Simulation summary

formula; case; theory; remark; initial-state O 1s core-level binding energy shift relative to the O average in the defect-free film [eV]; initial-state O 1s core-level shift (CLS) from the same atom's binding energy in the pristine structure [eV]
amorphous 1:3:6 indium-gallium-zinc oxide; "O atom (bonded to 1 Ga and 3 Zn; 3.75 Å from the defect) at interstitial H (charge +1; as a hydroxyl; nearest metals Ga at 2.5 Å, Zn at 2.6 Å, In at 3.0 Å, Zn at 3.0 Å and Zn at 3.1 Å)"; r2SCAN meta-GGA; "not checked against measurements; a learned potential made the glass; without the cell's charged background, about 0.2 eV higher per unit of positive charge; with the core hole its sign may differ"; 0.01; 0.08
amorphous GaZnO_x (Ga/Zn = 5/1); "O atom (bonded to 2 Ga and 1 Zn; 3.17 Å from the defect) at an O vacancy (charge 0; the missing O was bonded to 2 Ga and 1 Zn; nearest metals Ga at 1.3 Å, Zn at 1.8 Å, Ga at 2.4 Å, Ga at 2.9 Å and Zn at 3.5 Å)"; r2SCAN meta-GGA; "not checked against measurements; a learned potential made the glass; with the core hole its sign may differ"; -0.31; 0.09
amorphous 3:2:1 indium-gallium-zinc oxide; "O atom (bonded to 2 Ga and 1 Zn; 2.55 Å from the defect) at an O vacancy with one H 2.9 Å away (charge -1; as H on metal; the missing O was bonded to 1 In, 1 Ga and 2 Zn; the metals nearest to the vacant site are Ga at 1.7 Å, In at 1.9 Å, Zn at 2.2 Å, Zn at 2.3 Å and In at 3.6 Å)"; r2SCAN meta-GGA; "not checked against measurements; a learned potential made the glass; it may ionize in a larger cell; metals trap two of the electrons, and in HSE06 such forms are almost never as stable as charge +1; without the cell's charged background, about 0.2 eV higher per unit of positive charge; with the core hole its sign may differ"; -0.15; -0.24
amorphous GaZnO_x (Ga/Zn = 1/5); "O atom (bonded to 4 Zn; 3.06 Å from the defect) at interstitial H (charge -1; as a hydroxyl; nearest metals Zn at 2.4 Å, Zn at 2.5 Å, Zn at 2.5 Å, Zn at 2.6 Å and Ga at 2.8 Å)"; r2SCAN meta-GGA; "not checked against measurements; a learned potential made the glass; metals trap two of the electrons, and in HSE06 such forms are almost never as stable as charge +1; includes a lasting rearrangement of the glass; without the cell's charged background, about 0.2 eV higher per unit of positive charge; with the core hole its sign may differ"; 0.16; 0.28
amorphous InZnO_x (In/Zn = 2/1); "O atom (bonded to 3 In and 1 Zn; 2.82 Å from the defect) at interstitial H (charge -1; as a hydroxyl; nearest metals Zn at 2.1 Å, Zn at 2.4 Å, In at 2.7 Å, In at 2.8 Å and In at 2.9 Å)"; r2SCAN meta-GGA; "not checked against measurements; a learned potential made the glass; it may ionize in a larger cell; metals trap two of the electrons, and in HSE06 such forms are almost never as stable as charge +1; without the cell's charged background, about 0.2 eV higher per unit of positive charge; with the core hole its sign may differ"; 0.02; -0.06
amorphous In-Zn oxide (In:Zn = 5:1); "O atom (bonded to 3 In and 1 Zn; 2.98 Å from the defect) at interstitial H (charge -1; as a hydroxyl; nearest metals Zn at 2.4 Å, In at 2.6 Å, In at 2.9 Å, In at 3.0 Å and In at 3.0 Å)"; r2SCAN meta-GGA; "not checked against measurements; a learned potential made the glass; the structure isn't a minimum in HSE06; it may ionize in a larger cell; metals trap two of the electrons, and in HSE06 such forms are almost never as stable as charge +1; includes a lasting rearrangement of the glass; without the cell's charged background, about 0.2 eV higher per unit of positive charge; with the core hole its sign may differ"; -0.21; -0.25
amorphous GaZnO_x (Ga/Zn = 1/1); "O atom (bonded to 2 Ga and 1 Zn; 2.93 Å from the defect) at an O vacancy holding one H (charge +1; as H on metal; the missing O was bonded to 1 Ga and 3 Zn; nearest metals Zn at 2.0 Å, Zn at 2.0 Å, Ga at 2.1 Å, Zn at 2.1 Å and Ga at 3.2 Å)"; r2SCAN meta-GGA; "not checked against measurements; a learned potential made the glass; without the cell's charged background, about 0.2 eV higher per unit of positive charge; with the core hole its sign may differ"; 0.20; -0.04
amorphous 10:1:1 indium-gallium-zinc oxide; "O atom (bonded to 3 In and 1 Ga; 3.81 Å from the defect) at interstitial H (charge -1; as H on metal; nearest metals In at 1.9 Å, In at 2.1 Å, Ga at 2.3 Å, Ga at 2.6 Å and In at 2.8 Å)"; r2SCAN meta-GGA; "not checked against measurements; a learned potential made the glass; usually not the lowest form at this charge; without the cell's charged background, about 0.2 eV higher per unit of positive charge; with the core hole its sign may differ"; 0.55; -0.11